Calculated properties

With r2SCAN+D3(BJ)+SOC, we obtain for Hf2CuGa in Fm-3m a density of states within about 0.2 eV of the Fermi level of 0.289 states/eV per atom and a mean Fermi velocity of 3.070 10⁵ m/s.
With r2SCAN+D3(BJ), we obtain for molybdenum diphosphide in Cmc2_1 a density of states within about 0.4 eV of the Fermi level of 0.163 states/eV per atom.
With DFT (PBEsol), we obtain for Mo3PtSe2S2Te4 in Cm an energy of formation of -0.45 eV per atom.
With r2SCAN meta-GGA, we obtain for Ti2CrRh2CoAl2 in P-4m2 a density of states within about 0.4 eV of the Fermi level of 0.574 states/eV per atom and a largest spin moment on one atom of 2.568 μB.
Calculations on HfCo6Ga5(010) surface in Cmmm (thickness t = 6.1 Å) with r2SCAN meta-GGA (remark: doubtful) yield a mean distance to the nearest neighbour of 2.502 Å, a distance between the film's outermost nuclei of 4.403 Å and a shortest distance between two atoms of 2.454 Å.
Calculations on titanium on the vanadium site (site 2 of 3) in vanadium trioxide in R-3 (doped with 25% titanium) with TM yield a density of states within about 0.4 eV of the Fermi level of 0.631 states/eV per atom, a spin polarisation near the Fermi level of 43.29 %, a net spin moment of the cell of 4.479 μB and a largest spin moment on one atom of 1.579 μB.
Calculations on nitrogen on the oxygen site in a sheet of CdSn2O2Br2 (doped with 10% nitrogen) with DFT-LDA yield a net spin moment of the cell of 1 μB and a largest spin moment on one atom of 0.313 μB.
With HSE06 hybrid DFT, we obtain for neutral antisite yttrium on the hafnium sublattice in YHfSb in P4/nmm (24-site supercell) a density of states within about 0.4 eV of the Fermi level of 0.599 states/eV per atom.